Calculated properties

Compound; Symmetry; Case; Functional; Result
ordered AlP0.5Sb0.5; R3m; (11-20) surface, 18.5 Å thick film; hybrid DFT (HSE06); VBM depth below vacuum 5.11 eV
platinum palladium silicide (PtPdSi2); Pmc21; (010) surface, 12.0 Å thick film; DFT (PBEsol); surface formation energy 2.24 J/m2